crystal; case; method; O-Si distance in the transition state (breaking bond) [Å]; magnitude of the transition state's imaginary frequency (rigid slab) [cm-1]; net Bader charge on the adsorbate in the transition state [e]; zero-point correction to the forward barrier [eV]
SiOC(CH3)(CHC(CH3)(O))(a) fragmentation to acac(a) + Si(a) on (111)-oriented rhodium; acac: acetylacetonate; rev-vdW-DF2; 2.32; 154; 0.14; -0.03